Simulation summary

1. La2Au intermetallic (P-3m1), on the lattice of La2Ir: DFT-PBEsol lowest optical phonon at the zone centre (negative if imaginary) 57.39 cm⁻¹
2. ordered SnS0.4Te0.6 (Cm), -2% biaxial strain in the (001) plane: DFT-PBEsol (remark: doubtful: differences from other cells or methods may come from unequal k-meshes, smearings or other settings) lowest optical phonon at the zone centre (negative if imaginary) 36.15 cm⁻¹